First-principles data

Ia-3 phase of In2O3 in which lutetium substitutes for 6.25% of the indium atoms (1.9×10²¹ dopants per cm³), neutral impurity under periodic boundary conditions, site surrounded by 6 O, site-symmetry group 2, cell held at the undoped r2SCAN lattice, without spin-orbit coupling; LAK on r2SCAN geometries (remark: not checked against measurements; another form is close in energy, and other methods may prefer it); shift of the valence band maximum on doping, referenced to the host atomic cores: -0.023 eV; valence-band-edge spectral weight after doping: 94 %; Lu-projected weight of the valence-band edge: 0.2 %; energy shift of the bottom of the conduction band on doping, with the cores of the host atoms lined up: 0.165 eV; retained spectral weight at the conduction band minimum (CBM): 97 %; Lu contribution to the conduction band minimum: 2.0 %
N-covered Cu(100) at a coverage of 7.9 N atoms/nm², starting from the clean surface, 1.01 nm² slab cell; r2SCAN+rVV10; mean Bader charge per added nitrogen atom bonded to 4 Cu: -1.21 e; r(N-Cu), average bond length for added N atoms bonded to 4 Cu: 1.802 angstrom
Al/Ni-terminated NiAl(110) with one Ni atom 2.1 Å below the surface replaced by Pt; rev-vdW-DF2 (remark: this method missed its lab check on pure metals); incorporation energy of Pt in place of Ni with respect to crystalline Pt and ferromagnetic crystalline Ni: -0.59 eV; energy change on moving the impurity to this site from an equivalent site 4.2 Å below the surface: -0.14 eV
gas-phase reaction SiMe3(NMe2) + NH3 → SiMe2(NH2)(NMe2) + CH4; ωB97M(2)//PBE0-D3(BJ); ΔH_rxn at 298 K: -66.6 kJ mol⁻¹
α-quartz GeO2 in P3121, Cr on Ge's site, with the pure elements as reservoirs; rev-vdW-DF2 with HSE06 band edges (remark: not checked against measurements); defect formation energy E^f for a mid-gap Fermi level: -0.59 eV; q minimizing the formation energy E_f(q) at E_F = E_g/2 above the VBM: 1 e
the reaction CH2CCHCH* + O* → CHCHCCH* + OH* on Rh(111); r2SCAN+rVV10//rev-vdW-DF2 (remark: not checked against measurements; the slab's lower magnetic state isn't used); reaction energy relative to isolated adsorbed species, without coadsorbate interactions: 0.20 eV
Si in #227, (111) cleavage with C replacing Si atoms at the fracture plane, C coverage 1.95 atoms nm⁻² or 1 per 4 primitive 1×1 cells, no net cell charge, cleavage through a 2.36 Å interlayer gap; r2SCAN; maximum atomic moment m_max at a rigid cleavage opening of 1.4 Å: 0.27 μ_B; maximum atomic moment m_max at a rigid cleavage opening of 2.2 Å: 0.41 μ_B; maximum local magnetic moment at large rigid separation: 0.44 μ_B
surface-hydroxylated α-Al2O3(0001) with bridge-bonded OH at an areal density of 15.3 nm⁻², band of the O-H stretch of hydrogen-bonded OH bonded to two Al (the 3rd highest in wavenumber of 3 such; one mode per cell) at the reacting site after the step O-H* + MoF6 → O-MoF5* + HF, 1.4 nm² per periodic cell; r2SCAN+rVV10 (remark: such values missed their lab check in r2SCAN+rVV10; the product may have lower forms); harmonic vibrational wavenumber ν̃: 3672 cm-1; harmonic wavenumber ν̃ of the deuterated analogue (D instead of H): 2675 cm-1